First-principles data

At the DFT-r2SCAN level, a neutral vacancy on the S sublattice (V_{S}) (site 4 of 6) in monoclinic CdZn5S6 (space group Cm, No. 8) (48-atom cell, from the pure elements) shows a formation enthalpy of 3.9 eV. At the r2SCAN+rVV10 level, a substitutional Cu impurity at the Ni site (Cu_{Ni}) in rhombohedral Ca4Ni (space group R-3m, No. 166) (1 in 7) shows a density of states within about 0.4 eV of the Fermi energy of 0.701 states/eV per atom.